Computed values

silver metagermanate [P2_12_12_1, No. 19]; HISS; calculated HISS band gap: 2.01 eV; calculated HISS minimum direct gap minus fundamental gap: 0.00 eV [observed: Ag2GeO3 (phase not stated): band gap = 1.8 eV]
Er2GeO5 [C2/c, No. 15]; HSE; ε∞: 3.15; lowest Γ-point optical vibrational wavenumber: 68 cm⁻¹; frequency of the highest optical mode at the Γ point (LO–TO splitting included): 857 cm⁻¹
AsS6Sb3 [Pmc2_1, No. 26], Ta(Sb) center; r²SCAN+rVV10, against HSE06's band edges; donor depth below Ec: 0.33 eV; acceptor energy level EA measured from the top of the valence band: 1.12 eV
monoclinic copper oxyselenite, (011) face; r²SCAN; r²SCAN adsorption energy of H: -1.42 eV
Ge2S6Si [Ibam, No. 72]; HSE; calculated band gap Eg: 2.8 eV
Zn3TeSe2 [Imm2]; HSE; calculated minimum direct energy gap: 2.12 eV; calculated energy gap including spin-orbit interaction: 1.97 eV
CuSe2Y [P2_1/c, No. 14]; r²SCAN; formation energy from the elements: -1.4 eV/atom
Ac2Li2Sn3 [Cmcm, No. 63]; r²SCAN+rVV10; K0: 50 GPa
ZnMnIn4S8 [Cm]; r²SCAN+rVV10; calculated band gap Eg: 0.2 eV
GaHo [Pm-3m, No. 221], (110) face; r²SCAN; WF: 3.4 eV
V2InC [P63/mmc], (0001) surface; the study of adsorption in the RPA (on RPBE's orbitals and structures); E_top − E_other for CO (RPA, most favorable other site): 0.42 eV
TaFe2B2 [I4/mmm]; r²SCAN+rVV10; mass density: 10.59 g cm⁻³; E_compound − E_competing phases: 54 meV atom⁻¹; atomization energy per atom: 6.62 eV/atom; density of states at the Fermi level: 0.40 per eV per atom